First-principles data

Q: What does HSE06 on r²SCAN geometries give for the N PKA in boron nitride in F-43m (184-atom simulation box at 0 K, individual trajectory at recoil energy 32.6 eV, 4 bonded B neighbours, impulse along [-0.08 -1 -0.75] at 33° to the direction towards one of them, N atom 2.5 Å forward along the recoil axis and 0.4 Å off it) (remark: not checked against measurements)?
A: The stored energy E_stored of the displacement damage after structural relaxation is 14.49 eV.

Q: What does RPBE on r²SCAN geometries give for the N PKA in trisilicon tetranitride (β-Si3N4, 3-fold-axis site, 3-coordinated (Si), 182 atoms at 0 K, PKA driven about 3° off a bond line toward the neighbour on it, 3° from the nearest bond, 87° from [0001], 0.1 Å impact parameter on the Si atom 1.7 Å ahead, single MD trajectory, ER = 51.4 eV) (remark: not checked against measurements)?
A: The stored energy E_stored of the displacement damage after structural relaxation is 5.83 eV.